{"compound": "ErHo₇FeCd₃", "space_group": "P6₃mc", "method": "DFT-PBE", "volume per atom [Å³/atom]": 26.5}
{"compound": "AgTlSe₂", "space_group": "R3̄m", "method": "DFT-PBEsol", "formation energy per atom [eV/atom]": -0.15}
{"compound": "Cd2Al3GaS8", "space_group": "C2", "system": "+4.5% biaxial strain in the (010) plane", "method": "PET-OMAD-S (machine-learned potential)", "volume per atom [Å³/atom]": 22.8}
{"compound": "YGa₃", "space_group": "Pm3̄m", "method": "DFT-r2SCAN", "volume per atom [Å³/atom]": 19.2}
{"compound": "Sc2GaAlN4", "space_group": "Cm", "system": "-4.5% biaxial strain in the (001) plane", "method": "DFT-PBE", "volume per atom [Å³/atom]": 10.2}
{"compound": "PbSrTi2O6", "space_group": "Amm2", "method": "SevenNet-l3i5 (machine-learned potential)", "remark": "without LO-TO splitting", "ω_max(Γ) [1/cm]": 688}
{"compound": "GeSe", "system": "sheet, +1.5% biaxial strain in its plane", "method": "DFT-HSE06", "calculated lowest direct band-gap energy E_dir [eV]": 1.671}
{"compound": "Hf₂TiC₃", "space_group": "I4/mmm", "method": "DFT-PBEsol", "remark": "without LO-TO splitting", "ω_max(Γ) [1/cm]": 703}
{"compound": "AgCuAu", "space_group": "I4mm", "method": "MS2", "remark": "doubtful", "mean Fermi velocity ⟨vF⟩ [10⁵ m/s]": 10.54}
{"compound": "InGa2As3", "space_group": "P63mc", "method": "PET-OMat-S+D3(BJ) (machine-learned potential)", "G_Hill [GPa]": 30.44, "VRH-averaged elastic modulus E [GPa]": 78.08, "c11 [GPa]": 100.9, "c12 [GPa]": 44.21, "c13 [GPa]": 29.28, "c33 [GPa]": 132.4}
{"compound": "BaRhAgAs₂", "space_group": "I4̄m2", "method": "DFT-PBE", "calculated bandgap [eV]": 0.00}
{"compound": "TiReS₄", "space_group": "P6̄m2", "system": "at 6 GPa", "method": "r2SCAN+rVV10", "N(E) within ~0.2 eV of EF [states/eV per atom]": 0.774}
{"compound": "SrSi₂Ge", "space_group": "P4/mmm", "system": "at 0.5 GPa", "method": "revPBE", "remark": "doubtful", "N(E) within ~0.2 eV of EF [states/eV per atom]": 0.277, "mean Fermi velocity ⟨vF⟩ [10⁵ m/s]": 6.175}
{"compound": "InGaSe₃", "space_group": "R3c", "method": "SevenNet-0 (machine-learned potential)", "c11 [GPa]": 47.19, "c12 [GPa]": 77.95, "c13 [GPa]": 14.77, "c33 [GPa]": 32.25, "c44 [GPa]": 0.22}
{"compound": "Pb₂F₂ClBr", "space_group": "P4mm", "method": "DFT-HSE06", "calculated lowest direct band-gap energy E_dir [eV]": 4.076}
{"compound": "ordered AlSe₀.₇₅S₀.₂₅", "space_group": "P3m1", "method": "HSE06@PBE", "calculated bandgap [eV]": 1.95}